DFT results

- the gas-phase reaction Ge(SiH3)Cl3 → Ge(SiH3)Cl2 + Cl: r2SCAN-D4//PBE0-D3(BJ) bond dissociation enthalpy, ΔH_298 369.9 kJ/mol
- gas-phase reaction SiMe3(CF3) → SiMe3 + CF3: ωB97M(2)//PBE0-D3(BJ) bond dissociation enthalpy, ΔH_298 396.2 kJ/mol
- gas-phase reaction BF(OH)2 → B(OH)2 + F: ωB97M-V//PBE0-D3(BJ) (remark: not checked against measurements) bond dissociation enthalpy, ΔH_298 705.2 kJ/mol, ΔG_rxn at 298 K and 1 bar 665 kJ/mol, ΔG_rxn at 500 K and 1 bar 636 kJ/mol, ΔG_rxn at 700 K and 1 bar 608 kJ/mol
- gas-phase reaction TiCl2(NMe2)2 → TiCl(NMe2)2 + Cl: CCSD(T)//PBE0-D3(BJ) bond dissociation enthalpy, ΔH_298 448.7 kJ/mol
- the gas-phase reaction TeMe(SMe) → TeMe + SMe: ωB97M(2)//PBE0-D3(BJ) (remark: not checked against measurements; spin-orbit coupling is treated only roughly) bond dissociation enthalpy, ΔH_298 211.5 kJ/mol
- gas-phase reaction AlCl3(OH2) → AlCl3 + H2O: ωB97M(2)//PBE0-D3(BJ) (remark: this method missed its lab check) bond dissociation enthalpy, ΔH_298 109.1 kJ/mol
- the gas-phase reaction Mn(MeCp)(CO)3 → Mn(CO)3 + MeCp: PBE0-D3(BJ) (remark: not checked against measurements; a ground state's spin is unsure) bond dissociation enthalpy, ΔH_298 430.4 kJ/mol, entropy of reaction, ΔS_rxn (T = 298 K, P = 1 bar) 244 J/(mol K)
- the gas-phase reaction BCl3(thf) → BCl3 + THF, thf: tetrahydrofuran: ωB97M(2)//PBE0-D3(BJ) (remark: this method missed its lab check) bond dissociation enthalpy, ΔH_298 77.1 kJ/mol
- gas-phase reaction AlMe2Br → AlMe2 + Br: ωB97M(2)//PBE0-D3(BJ) (remark: not checked against measurements) bond dissociation enthalpy, ΔH_298 446.7 kJ/mol
- the gas-phase reaction GeCl4(NHMe2) → GeCl4 + HNMe2: ωB97M-V//PBE0-D3(BJ) (remark: not checked against measurements) bond dissociation enthalpy, ΔH_298 31.8 kJ/mol, ΔG_rxn at 298 K and 1 bar -17 kJ/mol, ΔG_rxn at 500 K and 1 bar -50 kJ/mol, ΔG_rxn at 700 K and 1 bar -83 kJ/mol
- gas-phase reaction RuH2(PF3)4 → RuH2(PF3)3 + PF3: PBE0-D3(BJ) (remark: this method missed its lab check) bond dissociation enthalpy, ΔH_298 189.8 kJ/mol, entropy of reaction, ΔS_rxn (T = 298 K, P = 1 bar) 171 J/(mol K)
- gas-phase reaction MgCpMe → MgCp + Me: ωB97M(2)//PBE0-D3(BJ) (remark: not checked against measurements) bond dissociation enthalpy, ΔH_298 266.3 kJ/mol
- gas-phase reaction PtBr2 → PtBr + Br: PBE0-D3(BJ) (remark: not checked against measurements; spin-orbit coupling is treated only roughly) bond dissociation enthalpy, ΔH_298 298.8 kJ/mol, entropy of reaction, ΔS_rxn (T = 298 K, P = 1 bar) 138 J/(mol K)
- the gas-phase reaction CrO3 → CrO2 + O: ωB97M-V//PBE0-D3(BJ) (remark: not checked against measurements; unsure, as CCSD(T) disagrees) bond dissociation enthalpy, ΔH_298 378.6 kJ/mol, ΔG_rxn at 298 K and 1 bar 333 kJ/mol, ΔG_rxn at 500 K and 1 bar 301 kJ/mol, ΔG_rxn at 700 K and 1 bar 270 kJ/mol
- gas-phase reaction Mo(cod)(CO)4 → Mo(CO)4 + cod, cod: 1,5-cyclooctadiene: r2SCAN-D4//PBE0-D3(BJ) (remark: not checked against measurements) bond dissociation enthalpy, ΔH_298 220.5 kJ/mol
- gas-phase reaction SiCl(OiPr)3 → Si(OiPr)3 + Cl: r2SCAN-D4//PBE0-D3(BJ) bond dissociation enthalpy, ΔH_298 494.6 kJ/mol